Calculated properties

With r²SCAN+rVV10, we obtain for a single lead atom on the (110) face of copper an energy change on exchange with a top-layer atom of 0.354 eV.